Calculated properties

When SrCu3O4 (space group P4/mmm) is calculated with r2SCAN+rVV10, the heat of formation is -1.35 eV per atom.
We ran r2SCAN+rVV10 on Al2PbS4 (space group I422) (spin polarisation off) and found that its mass density is 4.04 g cm⁻³ and its atomization energy per atom is 4.37 eV per atom. In the lab, Al2PbS4 (tetragonal) shows a density of 4.17 g/cm³ (directly measured, not X-ray).
When AgAuIn2Th2 (space group P63mc) (temperature: 1200) is calculated with PET-MAD, the mean linear thermal expansion coefficient from 300 to 1200 K by molecular dynamics with a universal interatomic potential is 9.7 ppm/K and the thermal expansion anisotropy (max − min over the cell axes) from 300 K to 1200 K in MD with a universal interatomic potential is 5.6 ppm/K.
When C2HoLiN4 (space group C2/m) is calculated with r2SCAN+rVV10, the bulk elastic modulus is 65 GPa.
When LiMnTe2 (space group P3121) is calculated with DFT (r2SCAN), the heat of formation is -0.68 eV per atom.
We ran DFT (r2SCAN) on GaNa3P2 (space group Ibam) and found that its calculated bandgap energy is 1.47 eV.
When CCl2N2S2 (space group Pbca) is calculated with r2SCAN+D4, the mass density is 2.14 g cm⁻³ and the E_hull (compound itself excluded from the hull) is 223 meV per atom.
We ran r2SCAN+rVV10 on CaIn2As2 (space group P63/mmc) and found that its mass density is 5.27 g cm⁻³, its E_hull (compound itself excluded from the hull) is -52 meV per atom and its atomization energy per atom is 3.50 eV per atom.
We ran DFT (r2SCAN) on NaEuTa2O6 (space group Fm-3m) (remark: the magnetic order is undecided) and found that its maximum atomic magnetic moment μ_max is 6.81 Bohr magnetons, its net magnetization is 0.64 T, its absolute DOS spin polarization at EF is 10 % and its min(E_non-FM) − EFM is 2 meV per magnetic atom.
We ran DFT (PBE) on SrCl3 (space group R-3m) and found that its mass density is 3.22 g cm⁻³, its E_hull (compound itself excluded from the hull) is 349 meV per atom, its atomization energy per atom is 3.03 eV per atom and its DOS at EF is 0.42 per eV per atom.
We ran DFT (PBE) on V5C2H4 (space group I4/mmm) and found that its heat of formation is -0.32 eV per atom.
We ran r2SCAN+rVV10 on FeH4NS2 (space group C2/c) and found that its volume is 12.8 Å³ per atom.